First-principles data

CdMg2Se3 in C2/m, #12 | GGA-PBEsol | heat of formation: -0.99 eV/atom
InAl5SbAs5 in Pm | r²SCAN | mean separation ⟨d⟩ between antimony and its 4 closest neighbors: 2.617 Å | mean separation ⟨d⟩ between arsenic and its 4 closest neighbors: 2.509 Å
BaPb3Se4 in P4/mmm | SevenNet-0 (machine-learned potential) | atomic volume: 32.1 A^3/atom
Al2Ti3HfC2 in P3m1, #156, neutral C interstitial (C_{i}), 32-atom cell, μi = μi(pure element) | HSE (remark: doubtful: it includes the strain energy of another functional's geometry) | formation enthalpy: 1.38 eV